DFT results

DFT (r2SCAN) run on CoTaGe [#129] finished: bulk modulus = 223 GPa
DFT-PBE run on Ga4Mg [#87] finished: bulk modulus = 48 GPa
r2SCAN+rVV10 run on RbK3Pd2C4 [P3m1] finished: bulk modulus = 39 GPa
r2SCAN+rVV10 run on Be4KP3 [#123] finished: bulk modulus = 58 GPa
DFT (r2SCAN) run on Sc4B3C4 [#65] finished: bulk modulus = 153 GPa
DFT (r2SCAN) run on antiperovskite GaMn3C, treated as non-magnetic finished: bulk modulus = 259 GPa
DFT (r2SCAN) run on MgSc2S4 [Fd-3m] finished: bulk modulus = 76 GPa
DFT (r2SCAN) run on Pt3Ge [P4/mbm] finished: bulk modulus = 224 GPa